- Fe9C (P63mc): GGA-PBEsol μ₀H_a (PBEsol) 3.70 T, dimensionless magnetic hardness calculated with the PBEsol functional 0.94, ideal maximum energy product (BH)_max calculated with PBEsol 889 kJ/m³, magnetisation μ_0M calculated with the PBEsol functional 2.11 T